Calculated properties

Cu3Au-type VIr3
functional: PBEsol
resistivity ρ at 300 K: 11.3 uOhm cm

AuSnSb (#31)
functional: PBEsol
resistivity ρ at 300 K: 20.9 uOhm cm

ZnNiSb2 (P-3m1)
functional: r²SCAN
resistivity ρ at 300 K: 18.4 uOhm cm

Ti2ZnSn (#139)
functional: PBEsol
resistivity ρ at 300 K: 19.7 uOhm cm

TiPt2Ga (#194)
functional: PBEsol
resistivity ρ at 300 K: 32.2 uOhm cm

TiNbGeC (#164)
functional: PBEsol
resistivity ρ at 300 K: 17.9 uOhm cm

TaTi2Ru (P4/mmm)
functional: PBEsol
resistivity ρ at 300 K: 23.2 uOhm cm

SrZn2AlSi (#107)
functional: PBEsol
resistivity ρ at 300 K: 14.8 uOhm cm

Ti2MoNi (#123)
functional: r²SCAN
resistivity ρ at 300 K: 29.9 uOhm cm

K2HfRuO6 (#225), keeping the K2NbRuO6 lattice
functional: r²SCAN
resistivity ρ at 300 K: 12.6 uOhm cm

ScIn3 (#139), keeping the YIn3 lattice
functional: r²SCAN
resistivity ρ at 300 K: 21.2 uOhm cm

Cu2Ag (Fd-3m), on the lattice of Cu2In
functional: PBEsol
resistivity ρ at 300 K: 6.8 uOhm cm